Calculated properties

Ba2RhTiO6 in Fm-3m by DFT (r2SCAN) -> spectral reflectance R(λ) at 450 nm 28 %, spectral reflectance R(λ) at 550 nm 22 %, spectral reflectance R(λ) at 633 nm 23 %, spectral reflectance R(λ) at 650 nm 23 %
CuAg8 in C2/m by DFT (r2SCAN) -> mean net atomic charge of Cu from Bader analysis 0.11 e, mean net atomic charge of Ag from Bader analysis -0.01 e
Y4GaTe2Se in P2/m by r2SCAN+rVV10 -> bulk elastic modulus 66 GPa
Mg4Ag15In in P4/mmm by DFT (r2SCAN) -> mean atomic volume 17.6 Å^3/atom
BaHI in P4/nmm by r2SCAN+rVV10 -> mean net atomic charge of Ba from Bader analysis 1.46 e, mean net atomic charge of H from Bader analysis -0.71 e, mean net atomic charge of I from Bader analysis -0.75 e
DyNiC2 in Amm2 by DFT (r2SCAN) (remark: metallic, and in good metals electrons carry most of the heat) -> ratio of bulk to shear moduli (K/G) 1.60, speed of longitudinal sound waves 6.08 km/s, transverse sound velocity 3.55 km/s, Debye sound velocity vD 3.94 km/s, characteristic Debye temperature Θ 512 K, theoretical minimum κL 1.4 W/m·K
DyCu3S3 in R-3 by hybrid DFT (HSE06) (remark: 4f levels left out) -> calculated direct gap Eg^dir 2.50 eV; vs expt.: DyCu3S3 (trigonal, P-3): band gap = 1.6 eV (conductivity)
LaYAl2 in Imm2 by DFT (r2SCAN) -> real relative permittivity (n² − k²) at 633 nm -2.3, dielectric loss factor ε″ at 633 nm wavelength 25
ordered TaTe1.5S0.5 in P-1 by r2SCAN+rVV10 -> mean net atomic charge of Ta from Bader analysis 1.37 e, mean net atomic charge of Te from Bader analysis -0.56 e, mean net atomic charge of S from Bader analysis -1.05 e
KHg2AuBr8 in P-1 by r2SCAN+rVV10 -> K 3p electron count per atom (filled states) 6.0, occupied K 3p band center relative to the valence band maximum -12.15 eV, Hg 5d electron count per atom (filled states) 9.9, occupied Hg 5d band center relative to the valence band maximum -5.84 eV, Au 5d electron count per atom (filled states) 9.2, occupied Au 5d band center relative to the valence band maximum -3.75 eV
Li3CeNp2Se6 in C2/m by DFT (r2SCAN) -> formation energy per atom -1.81 eV/atom
YAu3 in Pm-3n by DFT (r2SCAN) -> plasma energy ħω_p 2.64 eV, Fermi velocity vF (rms) 6.84 ×10⁵ m/s, figure of merit ρ0λ 54.7 ×10⁻¹⁶ Ω m²